Al$_{2}$Rh (C2/m)
functional: DFT (r2SCAN)
average distance from the Rh site to its 12 nearest neighbors: 2.754 angstrom

Ir$_{2}$Cu$_{2}$Rh (C2/m)
functional: DFT (r2SCAN)
average distance from the Rh site to its 12 nearest neighbors: 2.642 angstrom